## YAG (Y3Al5O12) (Ia-3d), Zn on Al's site, on the 24d site with 4 O neighbours at a mean 1.77 Å, with the pure elements as reservoirs
rev-vdW-DF2 with HSE06 band edges results
remark: not checked against measurements
formation energy (EF = Eg/2): 4.57 eV
thermodynamically stable charge state at EF = E_VBM + Eg/2: -1 e

## alpha-quartz silicon(IV) oxide, Sn-C pair (Sn(Si)–C(O)), charge +1, spin 1/2, about C1 symmetry, nucleus: O with 1 C at 1.36 Å and 1 Si at 1.68 Å, 1.36 Å from the atom with the most spin
PBEsol on HSE06 geometries results
remark: this charge is never the stable one
¹⁷O Fermi contact term: -2.04 MHz
anisotropic part b of the ¹⁷O hyperfine interaction (A∥ = a_iso + 2b): -19.3 MHz
¹⁷O quadrupolar coupling constant CQ: -9.34 MHz
local spin population from Voronoi analysis: 0.113 electrons

## rhombohedral IGZO (#160), Sb substituting for Ga (Sb(Ga)), ordered structure, neutral defects at 1 × 10²⁰ cm⁻³, 300 K, RTA
PBEsol (partly with r2SCAN force constants) + T-matrix and Boltzmann transport results
remark: the same calculation in r2SCAN missed its lab check; the real, disordered material conducts heat much less well
vibrational frequency below which modes carry 50% of the phonon heat flux: 1.3 THz
phonon MFP at 50% thermal conductivity accumulation: 170 nm

## gas-phase reaction GaCl2(NHMe) → GaCl2 + NHMe
a collision-limit estimate on CCSD(T)//PBE0-D3(BJ) results
remark: not checked against measurements
log10(k∞,max/s⁻¹) at 200 °C: -19.0
log10(k∞,max/s⁻¹) at 300 °C: -12.4
log10(k∞,max/s⁻¹) at 400 °C: -7.7

## diamond cubic elemental silicon (#227), Ni interstitial (Ni(i)), charge state q = 0
hybrid DFT (HSE06) results
shortest Ni–Si distance around Ni (×3): 2.29 Å
interatomic distance r between Ni and its 4th–6th closest Si atoms: 2.34 Å

## the reaction CH3N(CH3)CH2C(CH2)O* + O* → CH3N(CH2)CH2C(CH2)O* + OH* on Cu(111)
harmonic transition-state theory on rev-vdW-DF2 results
remark: this method missed its lab check on barriers
log10 of the forward rate constant in s⁻¹ at 200 °C, per site at unit coverages: 2.4
log10 of the forward rate constant in s⁻¹ at 300 °C, per site at unit coverages: 4.2
log10 of the forward rate constant in s⁻¹ at 400 °C, per site at unit coverages: 5.4
common logarithm of the rate constant of the back reaction in s⁻¹ per site, at 300 °C and unit coverages: 5.4

## CCCCHO on the (10-11) surface of ruthenium
rev-vdW-DF2 results
minimum bond length from adsorbed-species carbon to surface ruthenium: 2.03 Å
minimum bond length from adsorbed-species oxygen to surface ruthenium: 2.11 Å
longest C-C bond length in the adsorbate: 1.42 Å
d_C–H of the adsorbed species: 1.10 Å
d_C–O of the adsorbed species: 1.27 Å

## free-standing (111) slab of cubic (Fm-3m) HfO2 with 3 cation layers, clean surface, symmetry-constrained
r2SCAN+rVV10 results
remark: not checked against measurements; keeps its phase only while its symmetry is held
mean cation–anion bond length in cation layer 1 (numbered from the surface, average of the two faces): 2.183 Å
mean cation–anion bond length in cation layer 2 (numbered from the surface, average of the two faces): 2.174 Å

## TaPd (P4/nmm), r2SCAN structure
hybrid DFT (HSE06) results
ballistic conductance per unit area across the (001) plane: 0.380 ×10¹⁵ S/m²
ballistic conductance per unit area across the (100) plane: 0.679 ×10¹⁵ S/m²
ballistic conductance per unit area across the (110) plane: 0.645 ×10¹⁵ S/m²
ballistic conductance per unit area across the (101) plane: 0.619 ×10¹⁵ S/m²
ballistic conductance per unit area across the (111) plane: 0.623 ×10¹⁵ S/m²

## H atom transfer from adsorbed CH2CH to the Si-terminated CoSi2(111) surface, leaving CH2C*
RPBE//rev-vdW-DF2 results
activation energy from the adsorbed reactant: 1.10 eV

## gaseous GaF3(NCMe)⁺, doublet, cation of: (acetonitrile)trifluorogallium
ωB97X-D3(BJ) results
maximum Hirshfeld spin population ρs(F): 0.51
Hirshfeld spin population on the acetonitrile ligand: 0.00

## amorphous oxide with a metal composition of In:Ga:Zn = 1:1:4, Zn atom (bonded to 4 O; 2.53 Å from the defect) at an O vacancy holding two H (charge +2; as one H on metal and a hydroxyl; the missing O was bonded to 1 In and 3 Zn; nearest metals Zn at 1.9 Å, Zn at 2.0 Å, Zn at 2.4 Å, In at 2.6 Å and Ga at 3.1 Å)
DFT (r2SCAN) results
remark: not checked against measurements; a learned potential made the glass; without the cell's charged background, about 0.2 eV higher per unit of positive charge; with the core hole its sign may differ
initial-state Zn 1s core-level shift (CLS) from the mean Zn binding energy in the defect-free film: 0.37 eV
Zn 1s binding energy shift in the initial-state approximation, relative to the same atom without the defect: 0.30 eV

## initially bare bixbyite In2O3(111), after adsorbing 3.4 HF per nm², 1.78 nm² cell
r2SCAN+rVV10 results
remark: a rebuilt layer, which a real surface needn't reach; from a provisional projection
average In-O back-bond ICOHP before surface modification (bonds that stay intact, surface In that receives 1 added F): -3.75 eV
mean ICOHP of the intact In–O back bonds after modification, for surface In bonded to 1 added F: -3.50 eV

## MoOF4 adsorbed on Mo(110) precovered with 23.2 B per nm², 1.12 nm² cell
RPBE//rev-vdW-DF2 results
remark: the same calculation in rev-vdW-DF2 missed its lab check on clean surfaces
chemisorption or physisorption energy (negative if bound): 0.19 eV

## tetragonal tantalum trialuminide (001) (#139), outer planes as cut: AlTa/Al2/AlTa/Al2 at depths of 0.0/2.1/4.3/6.4 Å, axes: 3.8 × 3.8 × 8.6 Å
RPBE//rev-vdW-DF2 results
remark: not checked against measurements
WF: 4.29 eV
experiment: Al3Ta (phase not stated): work function = 3 eV (1500 K, approximate)

## Br atom transfer from adsorbed TaBr3 to the Si-terminated TaSi2(10-12) surface, leaving TaBr2*
optB88-vdW//rev-vdW-DF2 results
remark: this method puts whole depositions too far uphill; the surface itself rearranges
surface reaction energy ΔE, each adsorbate in its own cell: -0.02 eV

## CuAl (C2/m), off-center Cl on Al's site, the 4i Al site whose nearest neighbor is Cu at 2.43 Å, cell with β = 125°
RPBE results
remark: not checked against measurements
defect formation energy relative to the lowest-energy Cl site at the Cu-rich limit where a native defect becomes spontaneous: 0.00 eV
defect formation energy relative to the lowest-energy Cl site at the Al-rich limit where a native defect becomes spontaneous: 0.65 eV
formation energy relative to the most stable Cl site, at the midpoint of the chemical potential range: 0.26 eV

## sinoite (disilicon dinitride oxide), Pb substituting for Si (Pb(Si))
DFT (r2SCAN) results
nearest-neighbour Pb–N distance, charge state -4: 2.32 Å
magnitude of the Pb displacement from its lattice site for defect charge -4: 1.64 Å

## isolated slab with 5 metal-atom layers built from bulk P21/c Hf0.5Zr0.5O2 in the (-111) orientation, ordering: alternating Hf/Zr planes, surface substitution: O → 2 F, substitutions per face per cell: 4, cell area: 44 Å²
r2SCAN+rVV10 results
remark: not checked against measurements
mean bond distance from O to its 3 nearest-neighbor cations at the surface where the vacuum level is lower: 2.06 Å
avg. O Bader charge (bound to 3 cations, lower-E_vac face): -1.25 e
mean bond distance from O to its 4 nearest-neighbor cations at the surface where the vacuum level is lower: 2.20 Å
avg. O Bader charge (bound to 4 cations, lower-E_vac face): -1.32 e

## hexagonal vanadium disilicide (10-10) (#180), outer planes as cut: Si/Si2/V/Si2 at depths of 0.0/0.6/1.3/1.9 Å
optB88-vdW//rev-vdW-DF2 results
remark: not checked against measurements
surface formation energy (at mid-range chemical potentials): 2.27 J/m²

## gas-phase reaction InMe2Cl + NH3 → InMeCl(NH2) + CH4
CCSD(T)//PBE0-D3(BJ) results
remark: not checked against measurements
reaction enthalpy ΔHr at T = 298 K: -31.4 kJ mol⁻¹

## 4H-carborundum, F-F pair (F(i)–F(i)), 4H polytype, charge -1, spin 1/2, about Cs symmetry, nucleus: Si with 4 C at 1.81 to 1.90 Å, 1.81 Å from the atom with the most spin, mean of 2 alike
r2SCAN on HSE06 geometries results
remark: this charge is never the stable one
local spin population from Voronoi analysis: 0.005 electrons

## ZrCl4 on the fluorinated (111) surface of bixbyite Y2O3 carrying 3.1 bridging F atoms per nm², coverage 0.52 per nm², reacted: split into ZrCl3 (on O and Y) and Cl (on Y), 1 Zr-Cl bond opened
RPBE-D3//r2SCAN+rVV10 results
remark: not checked against measurements; other products may be lower
reactive adsorption energy E_ads vs. gas-phase adsorbate (more negative = stronger binding): -2.56 eV

## H⁻ production by DEA to gas-phase InH2(PH3) with InH(PH3) as the neutral fragment
PBE0-D3(BJ)//ωB97X-D3(BJ) results
remark: not checked against measurements
thermochemical onset at 0 K: 0.97 eV